HgCdIn4Se8 (mercury cadmium indium selenide) (F-43m, No. 216), temperature: 600, bands: hse06, carriers: holes, doping: 19 by AMSET without the carriers' screening of phonons (r²SCAN's bands fitted to HSE06's, with spin-orbit coupling) => hole mobility at 600 K (AMSET) 3 cm² V⁻¹ s⁻¹, hole mobility μ_h at 600 K along the second-highest-mobility axis (AMSET) 3 cm² V⁻¹ s⁻¹, polar optical phonon (POP) fraction of intrinsic hole scattering at 600 K 94 %, hole POP scattering rate at 600 K (undoped crystal) 302.0 per ps, μ_h (p = 10¹⁹ cm⁻³, 600 K, AMSET) 3 cm² V⁻¹ s⁻¹, AMSET-predicted p-type electrical conductivity at a carrier density of 10¹⁹ cm⁻³ and T = 600 K 5 S/cm
AuAlGeSe4 (I-4, No. 82), temperature: 600, bands: hse06, carriers: holes, doping: 19 by AMSET without the carriers' screening of phonons (r²SCAN's bands fitted to HSE06's, with spin-orbit coupling) => hole mobility at 600 K (AMSET) 4 cm² V⁻¹ s⁻¹, hole mobility μ_h at 600 K along the second-highest-mobility axis (AMSET) 5 cm² V⁻¹ s⁻¹, polar optical phonon (POP) fraction of intrinsic hole scattering at 600 K 89 %, hole POP scattering rate at 600 K (undoped crystal) 232.4 per ps, μ_h (p = 10¹⁹ cm⁻³, 600 K, AMSET) 4 cm² V⁻¹ s⁻¹, AMSET-predicted p-type electrical conductivity at a carrier density of 10¹⁹ cm⁻³ and T = 600 K 6 S/cm
NiGeS (P213), temperature: 600, bands: hse06, carriers: holes, doping: 19 by AMSET without the carriers' screening of phonons (r²SCAN's bands fitted to HSE06's, with spin-orbit coupling) => hole mobility at 600 K (AMSET) 190 cm² V⁻¹ s⁻¹, hole mobility μ_h at 600 K along the second-highest-mobility axis (AMSET) 190 cm² V⁻¹ s⁻¹, polar optical phonon (POP) fraction of intrinsic hole scattering at 600 K 83 %, hole POP scattering rate at 600 K (undoped crystal) 19.6 per ps, μ_h (p = 10¹⁹ cm⁻³, 600 K, AMSET) 175 cm² V⁻¹ s⁻¹, AMSET-predicted p-type electrical conductivity at a carrier density of 10¹⁹ cm⁻³ and T = 600 K 777 S/cm
Hg2CdZnS4 (mercury cadmium zinc sulfide) (I-42m, No. 121), temperature: 600, bands: hse06, carriers: holes, doping: 19 by AMSET without the carriers' screening of phonons (r²SCAN's bands fitted to HSE06's, with spin-orbit coupling) => hole mobility at 600 K (AMSET) 7 cm² V⁻¹ s⁻¹, hole mobility μ_h at 600 K along the second-highest-mobility axis (AMSET) 7 cm² V⁻¹ s⁻¹, polar optical phonon (POP) fraction of intrinsic hole scattering at 600 K 94 %, hole POP scattering rate at 600 K (undoped crystal) 294.3 per ps, μ_h (p = 10¹⁹ cm⁻³, 600 K, AMSET) 7 cm² V⁻¹ s⁻¹, AMSET-predicted p-type electrical conductivity at a carrier density of 10¹⁹ cm⁻³ and T = 600 K 11 S/cm
HgIn2Te4 (P-42m), temperature: 600, bands: hse06, carriers: holes, doping: 19 by AMSET without the carriers' screening of phonons (r²SCAN's bands fitted to HSE06's, with spin-orbit coupling) => hole mobility at 600 K (AMSET) 18 cm² V⁻¹ s⁻¹, hole mobility μ_h at 600 K along the second-highest-mobility axis (AMSET) 18 cm² V⁻¹ s⁻¹, polar optical phonon (POP) fraction of intrinsic hole scattering at 600 K 91 %, hole POP scattering rate at 600 K (undoped crystal) 125.4 per ps, μ_h (p = 10¹⁹ cm⁻³, 600 K, AMSET) 16 cm² V⁻¹ s⁻¹, AMSET-predicted p-type electrical conductivity at a carrier density of 10¹⁹ cm⁻³ and T = 600 K 26 S/cm
stannite Ag2ZnSiSe4 (I-42m), temperature: 600, bands: hse06, carriers: holes, doping: 19 by AMSET without the carriers' screening of phonons (r²SCAN's bands fitted to HSE06's, with spin-orbit coupling) => hole mobility at 600 K (AMSET) 8 cm² V⁻¹ s⁻¹, hole mobility μ_h at 600 K along the second-highest-mobility axis (AMSET) 11 cm² V⁻¹ s⁻¹, polar optical phonon (POP) fraction of intrinsic hole scattering at 600 K 91 %, hole POP scattering rate at 600 K (undoped crystal) 180.4 per ps, μ_h (p = 10¹⁹ cm⁻³, 600 K, AMSET) 7 cm² V⁻¹ s⁻¹, AMSET-predicted p-type electrical conductivity at a carrier density of 10¹⁹ cm⁻³ and T = 600 K 11 S/cm
CsZnSb (P63/mmc), temperature: 600, bands: hse06, carriers: holes, doping: 19 by AMSET without the carriers' screening of phonons (r²SCAN's bands fitted to HSE06's, with spin-orbit coupling) => hole mobility at 600 K (AMSET) 73 cm² V⁻¹ s⁻¹, hole mobility μ_h at 600 K along the second-highest-mobility axis (AMSET) 108 cm² V⁻¹ s⁻¹, polar optical phonon (POP) fraction of intrinsic hole scattering at 600 K 94 %, hole POP scattering rate at 600 K (undoped crystal) 101.7 per ps, μ_h (p = 10¹⁹ cm⁻³, 600 K, AMSET) 58 cm² V⁻¹ s⁻¹, AMSET-predicted p-type electrical conductivity at a carrier density of 10¹⁹ cm⁻³ and T = 600 K 92 S/cm
stannite-type CuZn2GaSe4 by AMSET without the carriers' screening of phonons (r²SCAN's bands fitted to HSE06's, with spin-orbit coupling) => hole mobility at 600 K (AMSET) 19 cm² V⁻¹ s⁻¹, (S²σ)_max for hole doping (AMSET, T = 600 K) 16.4 μW/(cm K²), p-type Seebeck coefficient S (10¹⁹ cm⁻³, 600 K, AMSET) 418 uV/K, figure of merit zT at 600 K and optimal hole doping, using an assumed value of κ_l 0.57, hole mobility μ_h at 600 K along the second-highest-mobility axis (AMSET) 18 cm² V⁻¹ s⁻¹, hole POP scattering rate at 600 K (undoped crystal) 111.5 per ps
In2SiTe (I-42d, No. 122), temperature: 600, bands: hse06, carriers: holes, doping: 19 by AMSET without the carriers' screening of phonons (r²SCAN's bands fitted to HSE06's, with spin-orbit coupling) => hole mobility at 600 K (AMSET) 66 cm² V⁻¹ s⁻¹, hole mobility μ_h at 600 K along the second-highest-mobility axis (AMSET) 69 cm² V⁻¹ s⁻¹, polar optical phonon (POP) fraction of intrinsic hole scattering at 600 K 92 %, hole POP scattering rate at 600 K (undoped crystal) 51.3 per ps, μ_h (p = 10¹⁹ cm⁻³, 600 K, AMSET) 53 cm² V⁻¹ s⁻¹, AMSET-predicted p-type electrical conductivity at a carrier density of 10¹⁹ cm⁻³ and T = 600 K 85 S/cm
Cu3Au3Ta2Te8 (R3m), temperature: 600, bands: hse06, carriers: holes, doping: 19 by AMSET without the carriers' screening of phonons (r²SCAN's bands fitted to HSE06's, with spin-orbit coupling) => hole mobility at 600 K (AMSET) 126 cm² V⁻¹ s⁻¹, hole mobility μ_h at 600 K along the second-highest-mobility axis (AMSET) 131 cm² V⁻¹ s⁻¹, polar optical phonon (POP) fraction of intrinsic hole scattering at 600 K 90 %, hole POP scattering rate at 600 K (undoped crystal) 24.5 per ps, μ_h (p = 10¹⁹ cm⁻³, 600 K, AMSET) 75 cm² V⁻¹ s⁻¹, AMSET-predicted p-type electrical conductivity at a carrier density of 10¹⁹ cm⁻³ and T = 600 K 120 S/cm
Sr2PtAs2 (strontium platinum arsenide) (Cmc2_1, No. 36), temperature: 600, bands: hse06, carriers: holes, doping: 19 by AMSET without the carriers' screening of phonons (r²SCAN's bands fitted to HSE06's, with spin-orbit coupling) => hole mobility at 600 K (AMSET) 10 cm² V⁻¹ s⁻¹, hole mobility μ_h at 600 K along the second-highest-mobility axis (AMSET) 8 cm² V⁻¹ s⁻¹, polar optical phonon (POP) fraction of intrinsic hole scattering at 600 K 96 %, hole POP scattering rate at 600 K (undoped crystal) 165.9 per ps, μ_h (p = 10¹⁹ cm⁻³, 600 K, AMSET) 10 cm² V⁻¹ s⁻¹, AMSET-predicted p-type electrical conductivity at a carrier density of 10¹⁹ cm⁻³ and T = 600 K 16 S/cm
Ba3CeSe7 (barium cerium selenide) (Imm2, No. 44) by AMSET without the carriers' screening of phonons (r²SCAN's bands fitted to HSE06's, with spin-orbit coupling) => hole mobility at 600 K (AMSET) 1 cm² V⁻¹ s⁻¹, (S²σ)_max for hole doping (AMSET, T = 600 K) 1.5 μW/(cm K²), p-type Seebeck coefficient S (10¹⁹ cm⁻³, 600 K, AMSET) 523 uV/K, figure of merit zT at 600 K and optimal hole doping, using an assumed value of κ_l 0.09, hole mobility μ_h at 600 K along the second-highest-mobility axis (AMSET) 1 cm² V⁻¹ s⁻¹, hole POP scattering rate at 600 K (undoped crystal) 585.8 per ps